First-principles data

When Sr$_2$PdPtAg$_2$Ge$_4$ [C222, orthorhombic] is calculated with r2SCAN, the ΔE$_f$ is -0.54 eV per atom.
We ran PBEsol on RbMoTeO$_6$ [P312, trigonal] and found that its ΔE$_f$ is -1.62 eV per atom.
When AlAsSiSe [P3m1, trigonal] is calculated with rVV10, the ΔE$_f$ is -0.39 eV per atom.
When ZnSc$_2$O [R3m, rhombohedral] is calculated with RPA@PBEsol (remark: doubtful: it includes the strain energy of another functional's geometry), the ΔE$_f$ is -1.56 eV per atom.
When Ca4Au2SbP [P2/m] is calculated with PET-OMat-S (machine-learned potential), the ΔE$_f$ is -0.92 eV per atom.
When Ru$_2$CuAl [P4mm, tetragonal] is calculated with HSE06, the ΔE$_f$ is -0.22 eV per atom.
When Ti$_3$Co$_2$IrAl$_6$ [Cmmm, orthorhombic] is calculated with r2SCAN, the ΔE$_f$ is -0.56 eV per atom.
When Zr2P2TeSe [Imm2] is calculated with HSE06, the ΔE$_f$ is -1.14 eV per atom.
We ran r²SCAN+SOC on YTaN$_2$ [P6$_3$/mmc, hexagonal] and found that its ΔE$_f$ is -1.64 eV per atom.
We ran PBEsol on Ag2B2SSe3 [C2] and found that its ΔE$_f$ is -0.12 eV per atom.
When hexagonal gadolinium sesquioxide [P$\bar{3}$m1, trigonal] is calculated with HSE06, the ΔE$_f$ is -3.51 eV per atom. Experiment gives Gd2O3 (Ia-3) a formation enthalpy of -434 kcal/mol (298 K).
We ran BEEF-vdW on Pb$_4$SiGe$_5$ [Cm, monoclinic] and found that its ΔE$_f$ is 0.25 eV per atom.
We ran r2SCAN on chalcopyrite Ga$_2$AsSb and found that its ΔE$_f$ is -0.33 eV per atom.
We ran r2SCAN on La$_4$Pt$_2$Cu$_3$Ag$_3$ [Fmm2, orthorhombic] and found that its ΔE$_f$ is -0.51 eV per atom.
We ran MS1 on Tl2H2I3Br [Fmm2] and found that its ΔE$_f$ is -0.41 eV per atom.
We ran PBEsol on W3VC4 [P-6m2] and found that its ΔE$_f$ is -0.23 eV per atom.